{"compound": "amorphous In-Ga-Zn-O (In:Ga:Zn = 4:1:1)", "system": "O atom (neighbours In at 2.06 Å (which has 5 O), Zn at 2.13 Å (5 O), In at 2.15 Å (6 O), In at 2.29 Å (7 O)), defect-free, quenched sample 7, 1 eV broadening, energy scale calibrated to ZnO's measured peak", "method": "r2SCAN with a full core hole", "remark": "such values missed their lab check; a learned potential made the glass", "photon energy at which the O K-edge absorption cross section first reaches 0.25 Mb [eV]": 531.45, "O K-edge XAS centroid (528–548 eV) [eV]": 538.53, "X-ray absorption peak energy E_p (O K edge, 1st of 2 peaks) [eV]": 533.7, "energy position of oxygen K-edge XANES peak 2 of 2 [eV]": 538.5}
{"compound": "the aqueous equilibrium [La(C5H7O2)(H2O)7]²⁺ ⇌ [La(C5H7O2)(OH)(H2O)4]⁺ + 2 H2O + H⁺", "system": "ligand, in any protonation state: acetylacetonate", "method": "PBE0-D3(BJ)/SMD//B3LYP-D4 with no outer waters and a literature proton hydration energy", "remark": "the same calculation in ωB97M-V/SMD missed its lab check; the method's mean absolute error on like measurements is 4.1 log units", "−log₁₀ K_a (T = 25 °C)": 12.8}
{"compound": "amorphous Ga-Zn oxide (Ga:Zn = 2:1)", "system": "O atom (bonded to 3 Ga and 1 Zn; 3.23 Å from the defect) at an O vacancy (charge 0; the missing O was bonded to 2 Ga and 1 Zn; nearest metals Ga at 1.5 Å, Ga at 1.5 Å, Zn at 2.3 Å, Ga at 2.9 Å and Ga at 3.3 Å)", "method": "HSE06 on r2SCAN geometries", "remark": "such values missed their lab check; a learned potential made the glass", "¹⁷O NMR quadrupolar coupling parameter C_Q [MHz]": 3.68}
{"compound": "amorphous In-Ga-Zn-O (In:Ga:Zn = 3:2:1)", "system": "O atom (bonded to 3 In and 1 Zn; 2.50 Å from the defect) at an O vacancy holding one H (charge +1; as H on metal; the missing O was bonded to 4 In; nearest metals In at 2.0 Å, In at 2.2 Å, In at 2.2 Å, In at 2.3 Å and Ga at 3.3 Å)", "method": "LAK on r2SCAN geometries", "remark": "such values missed their lab check; a learned potential made the glass", "¹⁷O NMR quadrupolar coupling parameter C_Q [MHz]": 3.84}
{"compound": "sapphire (aluminum oxide)", "system": "C-for-Al substitution (C_Al), net spin 1 μB at charge -2 and 2 μB at charge -3", "method": "r²SCAN", "remark": "one charge is never the lowest (negative U); the spin is unsure; such values missed their lab check", "E_rel (q = -2, from the q = -3 geometry) [eV]": 1.40, "mean number of phonons emitted (Huang–Rhys factor) on relaxing in charge state -2 from the charge -3 geometry": 24, "1D effective phonon energy ħΩ, charge -2, -2/-3 CCD [meV]": 50, "E_rel (q = -3, from the q = -2 geometry) [eV]": 1.80, "mean number of phonons emitted (Huang–Rhys factor) on relaxing in charge state -3 from the charge -2 geometry": 24, "1D effective phonon energy ħΩ, charge -3, -2/-3 CCD [meV]": 69}
{"compound": "pristine C54 TiSi2(001)", "system": "O atom (bonded to Si and Ti of the surface) of reacted Co(CO)3(NO) (split into C3CoO3 (on Si and Ti), N (on Si and Ti) and O (on Si and Ti)), coverage 0.64 per nm²", "method": "r2SCAN ΔSCF on r2SCAN+rVV10 geometries", "remark": "not checked against measurements; the thin slab distorts; the surface is metastable, as it has a lower form; other products may be lower", "O 1s binding energy shift relative to O bonded to N in gas-phase Co(CO)3(NO) (work function of the adsorbate-free surface added) [eV]": -6.43, "O 1s BE shift, initial-state part (adsorbate-free surface WF added, reference: O bonded to N in gas-phase Co(CO)3(NO)) [eV]": -4.05, "electronic relaxation part of the work-function-corrected oxygen 1s XPS shift vs. O attached to N in Co(CO)3(NO) vapour (Φ of the adsorbate-free surface added) [eV]": -2.38}
{"compound": "clean P-terminated Si(001)-(2×1)", "system": "neutral S atom on Si's site, 2.36 nm² cell", "method": "r2SCAN+rVV10", "remark": "the dopant has lost some of that site's bonds", "mean host–S bond length for substitutional S in the fourth atomic layer between the dimer rows [angstrom]": 2.23}
{"compound": "Ge(111), with one Cl on each top Ge atom, after adsorbing 4.8 Cl per nm²", "system": "removal of one surface atom as GeCl2(g), 1.25 nm² cell", "method": "HSE06//r2SCAN+rVV10", "remark": "not checked against measurements; a rebuilt layer, which a real surface needn't reach; an upper bound", "removal energy at the easiest site found, with any ligands taken from the surface [eV]": 1.56}